formula; case; theory; remark; result
amorphous phase of InGaZnO₄ (270 K/ps quench); "O atom (bonded to 2 In and 1 Ga; to 3 In and 1 Ga without the defect; 3.57 Å from the defect) at an O vacancy (charge 0; the missing O was bonded to 1 In, 1 Ga and 1 Zn; nearest metals Zn at 1.3 Å, Ga at 2.0 Å, In at 2.4 Å, Ga at 3.2 Å and Ga at 3.5 Å)"; DFT (r2SCAN); "not checked against measurements; a learned potential made the glass; with the core hole its sign may differ"; "O 1s BE shift (initial state only) vs. mean O BE of the defect-free film -0.23 eV; defect-induced initial-state shift in the O 1s binding energy of the same atom -0.14 eV"
amorphous In-Ga-O with In:Ga = 1:5; "O atom (bonded to 1 In and 2 Ga; 3.71 Å from the defect) at an O vacancy (charge 0; the missing O was bonded to 1 In and 3 Ga; nearest metals Ga at 1.3 Å, In at 2.2 Å, Ga at 2.4 Å, Ga at 3.0 Å and In at 3.5 Å)"; DFT (r2SCAN); "not checked against measurements; a learned potential made the glass; with the core hole its sign may differ"; "O 1s BE shift (initial state only) vs. mean O BE of the defect-free film 0.50 eV; defect-induced initial-state shift in the O 1s binding energy of the same atom -0.13 eV"
amorphous In-Ga-Zn-O (In:Ga:Zn = 10:1:1); "O atom (bonded to 3 In and 1 Zn; 3.56 Å from the defect) at an O vacancy (charge 0; the missing O was bonded to 3 In; nearest metals In at 2.0 Å, In at 2.1 Å, In at 2.3 Å, In at 2.9 Å and Zn at 3.2 Å)"; DFT (r2SCAN); "not checked against measurements; a learned potential made the glass; it may ionize in a larger cell; with the core hole its sign may differ"; "O 1s BE shift (initial state only) vs. mean O BE of the defect-free film 0.20 eV; defect-induced initial-state shift in the O 1s binding energy of the same atom -0.11 eV"
amorphous In-Ga-Zn-O (In:Ga:Zn = 4:2:3); "O atom (bonded to 2 In, 1 Ga and 1 Zn; 3.52 Å from the defect) at an O vacancy (charge 0; the missing O was bonded to 2 In, 1 Ga and 1 Zn; nearest metals In at 1.7 Å, Zn at 1.9 Å, In at 2.5 Å, Ga at 2.6 Å and Zn at 3.5 Å)"; DFT (r2SCAN); "not checked against measurements; a learned potential made the glass; it may ionize in a larger cell; with the core hole its sign may differ"; "O 1s BE shift (initial state only) vs. mean O BE of the defect-free film 0.15 eV; defect-induced initial-state shift in the O 1s binding energy of the same atom -0.11 eV"
amorphous In-Ga-Zn-O (In:Ga:Zn = 4:1:1); "O atom (of a hydroxyl; neighbours In at 2.06 Å (which has 5 O), In at 2.12 Å (6 O); H at 0.974 Å; 0.97 Å from the defect) at interstitial H (charge -1; as a hydroxyl; nearest metals Zn at 2.2 Å, In at 2.4 Å, In at 2.6 Å, Ga at 2.7 Å and Zn at 3.2 Å)"; DFT (r2SCAN); "not checked against measurements; a learned potential made the glass; the structure isn't a minimum in HSE06; metals trap two of the electrons, and in HSE06 such forms are almost never as stable as charge +1; includes a lasting rearrangement of the glass; without the cell's charged background, about 0.2 eV higher per unit of positive charge; with the core hole its sign may differ"; "O 1s BE shift (initial state only) vs. mean O BE of the defect-free film 0.53 eV; defect-induced initial-state shift in the O 1s binding energy of the same atom 1.17 eV"
amorphous In-Zn-O with In:Zn = 1:3; "O atom (bonded to 1 In and 3 Zn; 2.84 Å from the defect) at an O vacancy holding one H (charge +1; as H on metal; the missing O was bonded to 1 In and 3 Zn; nearest metals Zn at 1.9 Å, Zn at 2.0 Å, In at 2.3 Å, Zn at 2.4 Å and Zn at 3.1 Å)"; DFT (r2SCAN); "not checked against measurements; a learned potential made the glass; without the cell's charged background, about 0.2 eV higher per unit of positive charge; with the core hole its sign may differ"; "O 1s BE shift (initial state only) vs. mean O BE of the defect-free film 0.35 eV; defect-induced initial-state shift in the O 1s binding energy of the same atom 0.13 eV"
amorphous In-Ga-Zn oxide (In:Ga:Zn = 5:1:6); "O atom (bonded to 1 In and 3 Zn; 3.67 Å from the defect) at interstitial H (charge +1; as a hydroxyl; nearest metals Zn at 2.5 Å, Zn at 2.6 Å, In at 2.6 Å, In at 2.6 Å and In at 2.8 Å)"; DFT (r2SCAN); "not checked against measurements; a learned potential made the glass; without the cell's charged background, about 0.2 eV higher per unit of positive charge; with the core hole its sign may differ"; "O 1s BE shift (initial state only) vs. mean O BE of the defect-free film 0.27 eV; defect-induced initial-state shift in the O 1s binding energy of the same atom 0.14 eV"
amorphous In-Ga-Zn oxide (In:Ga:Zn = 1:4:1); "O atom (of a hydroxyl; neighbours Ga at 1.90 Å (which has 5 O), Ga at 2.00 Å (6 O); H at 0.963 Å; 0.96 Å from the defect) at interstitial H (charge -1; as a hydroxyl; nearest metals Ga at 2.4 Å, Ga at 2.4 Å, Ga at 2.5 Å, In at 2.7 Å and In at 2.9 Å)"; DFT (r2SCAN); "not checked against measurements; a learned potential made the glass; metals trap two of the electrons, and in HSE06 such forms are almost never as stable as charge +1; includes a lasting rearrangement of the glass; without the cell's charged background, about 0.2 eV higher per unit of positive charge; with the core hole its sign may differ"; "O 1s BE shift (initial state only) vs. mean O BE of the defect-free film 0.45 eV; defect-induced initial-state shift in the O 1s binding energy of the same atom 0.47 eV"
amorphous In-Ga-Zn oxide (In:Ga:Zn = 1:2:1); "O atom (bonded to 1 In, 1 Ga and 2 Zn; 3.41 Å from the defect) at an O vacancy holding two H (charge +2; as one H on metal and a hydroxyl; the missing O was bonded to 1 In, 2 Ga and 1 Zn; nearest metals Zn at 1.8 Å, In at 2.0 Å, Ga at 2.4 Å, Ga at 2.8 Å and Ga at 3.2 Å)"; DFT (r2SCAN); "not checked against measurements; a learned potential made the glass; includes a lasting rearrangement of the glass; without the cell's charged background, about 0.2 eV higher per unit of positive charge; with the core hole its sign may differ"; "O 1s BE shift (initial state only) vs. mean O BE of the defect-free film 0.00 eV; defect-induced initial-state shift in the O 1s binding energy of the same atom -0.01 eV"
amorphous In-Ga-Zn oxide (In:Ga:Zn = 2:1:3); "O atom (bonded to 2 In, 1 Ga and 1 Zn; 3.06 Å from the defect) at an O vacancy (charge +2; the missing O was bonded to 1 In, 1 Ga and 2 Zn; nearest metals Zn at 2.1 Å, Zn at 2.2 Å, In at 2.4 Å, Ga at 2.5 Å and In at 3.0 Å)"; DFT (r2SCAN); "not checked against measurements; a learned potential made the glass; without the cell's charged background, about 0.2 eV higher per unit of positive charge; with the core hole its sign may differ"; "O 1s BE shift (initial state only) vs. mean O BE of the defect-free film 0.13 eV; defect-induced initial-state shift in the O 1s binding energy of the same atom 0.08 eV"
amorphous Ga-Zn oxide (Ga:Zn = 2:1); "O atom (bonded to 3 Zn; 2.89 Å from the defect) at an O vacancy holding one H (charge +1; as H on metal; the missing O was bonded to 2 Ga and 2 Zn; nearest metals Ga at 1.8 Å, Zn at 2.1 Å, Ga at 2.4 Å, Zn at 2.6 Å and Ga at 3.4 Å)"; DFT (r2SCAN); "not checked against measurements; a learned potential made the glass; without the cell's charged background, about 0.2 eV higher per unit of positive charge; with the core hole its sign may differ"; "O 1s BE shift (initial state only) vs. mean O BE of the defect-free film -1.17 eV; defect-induced initial-state shift in the O 1s binding energy of the same atom 0.06 eV"
amorphous In-Ga-Zn-O (In:Ga:Zn = 3:1:1); "O atom (bonded to 4 In; 3.55 Å from the defect) at interstitial H (charge +1; as a hydroxyl; nearest metals In at 2.6 Å, In at 2.6 Å, In at 2.8 Å, In at 2.9 Å and In at 3.1 Å)"; DFT (r2SCAN); "not checked against measurements; a learned potential made the glass; without the cell's charged background, about 0.2 eV higher per unit of positive charge; with the core hole its sign may differ"; "O 1s BE shift (initial state only) vs. mean O BE of the defect-free film -0.49 eV; defect-induced initial-state shift in the O 1s binding energy of the same atom 0.00 eV"
amorphous In-Ga-O with In:Ga = 1:1; "O atom (bonded to 1 In and 2 Ga; 3.34 Å from the defect) at an O vacancy holding two H (charge +2; as one H on metal and a hydroxyl; the missing O was bonded to 2 In and 1 Ga; nearest metals Ga at 1.9 Å, In at 2.3 Å, In at 2.3 Å, Ga at 3.6 Å and In at 3.7 Å)"; DFT (r2SCAN); "not checked against measurements; a learned potential made the glass; without the cell's charged background, about 0.2 eV higher per unit of positive charge; with the core hole its sign may differ"; "O 1s BE shift (initial state only) vs. mean O BE of the defect-free film 0.07 eV; defect-induced initial-state shift in the O 1s binding energy of the same atom 0.06 eV"
amorphous Ga-Zn oxide (Ga:Zn = 1:2); "O atom (bonded to 1 Ga and 3 Zn; 3.80 Å from the defect) (the lower in shift of 2 such) at interstitial H (charge +1; as a hydroxyl; nearest metals Ga at 2.4 Å, Zn at 2.5 Å, Zn at 2.5 Å, Zn at 2.6 Å and Zn at 2.8 Å)"; DFT (r2SCAN); "not checked against measurements; a learned potential made the glass; includes a lasting rearrangement of the glass; without the cell's charged background, about 0.2 eV higher per unit of positive charge; with the core hole its sign may differ"; "O 1s BE shift (initial state only) vs. mean O BE of the defect-free film 0.64 eV; defect-induced initial-state shift in the O 1s binding energy of the same atom 0.14 eV"
amorphous In-Ga-Zn-O (In:Ga:Zn = 3:1:2); "O atom (bonded to 3 In and 1 Zn; 3.13 Å from the defect) at an O vacancy holding two H (charge +2; as one H on metal and a hydroxyl; the missing O was bonded to 2 In and 1 Ga; nearest metals In at 2.1 Å, In at 2.4 Å, Ga at 2.4 Å, Ga at 3.2 Å and Zn at 3.5 Å)"; DFT (r2SCAN); "not checked against measurements; a learned potential made the glass; without the cell's charged background, about 0.2 eV higher per unit of positive charge; with the core hole its sign may differ"; "O 1s BE shift (initial state only) vs. mean O BE of the defect-free film 0.45 eV; defect-induced initial-state shift in the O 1s binding energy of the same atom 0.36 eV"
amorphous In-Ga-Zn-O (In:Ga:Zn = 1:3:2); "O atom (bonded to 3 Ga; 3.77 Å from the defect) at interstitial H (charge -1; as a hydroxyl; nearest metals Ga at 2.4 Å, Zn at 2.5 Å, In at 3.1 Å, Ga at 3.4 Å and Zn at 3.7 Å)"; DFT (r2SCAN); "not checked against measurements; a learned potential made the glass; it may ionize in a larger cell; metals trap two of the electrons, and in HSE06 such forms are almost never as stable as charge +1; without the cell's charged background, about 0.2 eV higher per unit of positive charge; with the core hole its sign may differ"; "O 1s BE shift (initial state only) vs. mean O BE of the defect-free film 0.51 eV; defect-induced initial-state shift in the O 1s binding energy of the same atom -0.15 eV"
amorphous In-Ga-Zn-O (In:Ga:Zn = 2:2:1); "O atom (bonded to 2 In and 1 Ga; 3.39 Å from the defect) at interstitial H (charge -1; as a hydroxyl; nearest metals Ga at 2.7 Å, Zn at 2.7 Å, In at 2.9 Å, In at 2.9 Å and In at 3.1 Å)"; DFT (r2SCAN); "not checked against measurements; a learned potential made the glass; metals trap two of the electrons, and in HSE06 such forms are almost never as stable as charge +1; without the cell's charged background, about 0.2 eV higher per unit of positive charge; with the core hole its sign may differ"; "O 1s BE shift (initial state only) vs. mean O BE of the defect-free film -0.01 eV; defect-induced initial-state shift in the O 1s binding energy of the same atom 0.19 eV"
amorphous In-Ga-O with In:Ga = 3:1; "O atom (bonded to 3 In; 3.59 Å from the defect) at an O vacancy holding two H (charge +2; as one H on metal and a hydroxyl; the missing O was bonded to 1 In and 2 Ga; nearest metals In at 1.8 Å, Ga at 1.8 Å, Ga at 2.7 Å, Ga at 2.9 Å and Ga at 3.5 Å)"; DFT (r2SCAN); "not checked against measurements; a learned potential made the glass; without the cell's charged background, about 0.2 eV higher per unit of positive charge; with the core hole its sign may differ"; "O 1s BE shift (initial state only) vs. mean O BE of the defect-free film -0.38 eV; defect-induced initial-state shift in the O 1s binding energy of the same atom 0.14 eV"
amorphous In-Ga-Zn-O (In:Ga:Zn = 1:1:4); "O atom (bonded to 1 In and 3 Zn; 3.47 Å from the defect) at interstitial H (charge -1; as H on metal; nearest metals Zn at 1.6 Å, Zn at 1.8 Å, In at 2.9 Å, Zn at 3.0 Å and In at 3.3 Å)"; DFT (r2SCAN); "not checked against measurements; a learned potential made the glass; usually not the lowest form at this charge; without the cell's charged background, about 0.2 eV higher per unit of positive charge; with the core hole its sign may differ"; "O 1s BE shift (initial state only) vs. mean O BE of the defect-free film -0.34 eV; defect-induced initial-state shift in the O 1s binding energy of the same atom -0.04 eV"
glassy Ga₂O₃; "O atom (bonded to 4 Ga; to 3 Ga without the defect; 2.97 Å from the defect) at interstitial H (charge -1; as a hydroxyl; nearest metals Ga at 2.6 Å, Ga at 2.6 Å, Ga at 2.8 Å, Ga at 2.9 Å and Ga at 3.1 Å)"; DFT (r2SCAN); "not checked against measurements; a learned potential made the glass; metals trap two of the electrons, and in HSE06 such forms are almost never as stable as charge +1; includes a lasting rearrangement of the glass; without the cell's charged background, about 0.2 eV higher per unit of positive charge; with the core hole its sign may differ"; "O 1s BE shift (initial state only) vs. mean O BE of the defect-free film 0.29 eV; defect-induced initial-state shift in the O 1s binding energy of the same atom 0.26 eV"
amorphous Ga-Zn-O with Ga:Zn = 5:1; "O atom (bonded to 3 Ga; 3.93 Å from the defect) at an O vacancy holding two H (charge +2; as one H on metal and a hydroxyl; the missing O was bonded to 2 Ga and 2 Zn; nearest metals Ga at 1.8 Å, Zn at 2.2 Å, Ga at 2.3 Å, Zn at 2.5 Å and Ga at 3.2 Å)"; DFT (r2SCAN); "not checked against measurements; a learned potential made the glass; without the cell's charged background, about 0.2 eV higher per unit of positive charge; with the core hole its sign may differ"; "O 1s BE shift (initial state only) vs. mean O BE of the defect-free film 0.14 eV; defect-induced initial-state shift in the O 1s binding energy of the same atom 0.23 eV"
amorphous Ga-Zn-O with Ga:Zn = 1:5; "O atom (bonded to 4 Zn; 2.99 Å from the defect) at an O vacancy (charge 0; the missing O was bonded to 4 Zn; nearest metals Zn at 1.6 Å, Zn at 1.7 Å, Zn at 1.7 Å, Zn at 1.9 Å and Zn at 3.7 Å)"; DFT (r2SCAN); "not checked against measurements; a learned potential made the glass; with the core hole its sign may differ"; "O 1s BE shift (initial state only) vs. mean O BE of the defect-free film 0.21 eV; defect-induced initial-state shift in the O 1s binding energy of the same atom 0.04 eV"
amorphous In-Ga-Zn-O (In:Ga:Zn = 1:1:2); "O atom (bonded to 3 In; 2.87 Å from the defect) at an O vacancy (charge +2; the missing O was bonded to 3 In and 1 Zn; nearest metals In at 2.1 Å, In at 2.2 Å, Zn at 2.4 Å, In at 2.8 Å and Zn at 3.5 Å)"; DFT (r2SCAN); "not checked against measurements; a learned potential made the glass; includes a lasting rearrangement of the glass; without the cell's charged background, about 0.2 eV higher per unit of positive charge; with the core hole its sign may differ"; "O 1s BE shift (initial state only) vs. mean O BE of the defect-free film -0.28 eV; defect-induced initial-state shift in the O 1s binding energy of the same atom -0.01 eV"
amorphous In-Ga-Zn oxide (In:Ga:Zn = 1:3:6); O atom (neighbours Ga at 1.83 Å (which has 4 O), Zn at 1.89 Å (4 O), Zn at 1.95 Å (4 O)), defect-free, quenched sample 2; DFT (r2SCAN); "not checked against measurements; a learned potential made the glass"; O 1s BE shift (initial state only) vs. mean O BE of the defect-free film -0.27 eV
amorphous In-Zn-O with In:Zn = 1:1; "O atom (bonded to 2 In and 2 Zn; 3.93 Å from the defect) at interstitial H (charge +1; as a hydroxyl; nearest metals In at 2.5 Å, In at 2.6 Å, In at 2.9 Å, In at 3.2 Å and Zn at 3.2 Å)"; DFT (r2SCAN); "not checked against measurements; a learned potential made the glass; includes a lasting rearrangement of the glass; without the cell's charged background, about 0.2 eV higher per unit of positive charge; with the core hole its sign may differ"; "O 1s BE shift (initial state only) vs. mean O BE of the defect-free film 0.50 eV; defect-induced initial-state shift in the O 1s binding energy of the same atom -0.04 eV"
amorphous In-Zn oxide (In:Zn = 5:1); "O atom (bonded to 3 In and 1 Zn; 3.67 Å from the defect) at an O vacancy (charge +2; the missing O was bonded to 4 In and 1 Zn; nearest metals Zn at 2.2 Å, In at 2.5 Å, In at 2.6 Å, In at 2.7 Å and In at 2.8 Å)"; DFT (r2SCAN); "not checked against measurements; a learned potential made the glass; without the cell's charged background, about 0.2 eV higher per unit of positive charge; with the core hole its sign may differ"; "O 1s BE shift (initial state only) vs. mean O BE of the defect-free film 0.56 eV; defect-induced initial-state shift in the O 1s binding energy of the same atom 0.20 eV"
amorphous In-Ga-O with In:Ga = 2:1; "O atom (bonded to 2 In and 1 Ga; to 3 In and 1 Ga without the defect; 3.95 Å from the defect) at an O vacancy holding one H (charge -1; as H on metal; the missing O was bonded to 2 In and 1 Ga; nearest metals In at 1.4 Å, In at 1.9 Å, Ga at 2.2 Å, In at 3.4 Å and In at 3.4 Å)"; DFT (r2SCAN); "not checked against measurements; a learned potential made the glass; metals trap two of the electrons, and in HSE06 such forms are almost never as stable as charge +1; without the cell's charged background, about 0.2 eV higher per unit of positive charge; with the core hole its sign may differ"; "O 1s BE shift (initial state only) vs. mean O BE of the defect-free film 0.17 eV; defect-induced initial-state shift in the O 1s binding energy of the same atom 0.11 eV"
glassy In₂O₃; "O atom (bonded to 4 In; 3.38 Å from the defect) at interstitial H (charge -1; as a hydroxyl; nearest metals In at 2.6 Å, In at 2.7 Å, In at 2.7 Å, In at 2.8 Å and In at 2.9 Å)"; DFT (r2SCAN); "not checked against measurements; a learned potential made the glass; it may ionize in a larger cell; metals trap two of the electrons, and in HSE06 such forms are almost never as stable as charge +1; without the cell's charged background, about 0.2 eV higher per unit of positive charge; with the core hole its sign may differ"; "O 1s BE shift (initial state only) vs. mean O BE of the defect-free film 0.41 eV; defect-induced initial-state shift in the O 1s binding energy of the same atom 0.05 eV"